Computed values

Compound, Symmetry, Functional, Fermi-level density of states [per eV per atom]
Sc5ZrNi6, Cmmm, r2SCAN, 0.68